## zinc-blende InP (F-43m), interstitial Li, charge +1, no free-carrier scattering
PBEsol (partly with r2SCAN force constants) + T-matrix and Boltzmann transport results
remark: the same calculation in r2SCAN missed its lab check on dopants that give free carriers; the defect's scattering is probably a little low
300 K lattice thermal conductivity at a defect density of 1E17 cm-3: 51.1 W/mK
phononic thermal conductivity at 300 K with 1 × 10¹⁸ defects per cubic centimeter: 50.8 W/mK
k_L (300 K, defect conc. 1e19 cm⁻³): 48.0 W/mK
lattice thermal conductivity (LTC) with 1 × 10^20 defects/cm^3 at T = 300 K: 34.6 W/mK
phononic thermal conductivity at 300 K with 1 × 10²¹ defects per cubic centimetre: 17.5 W/mK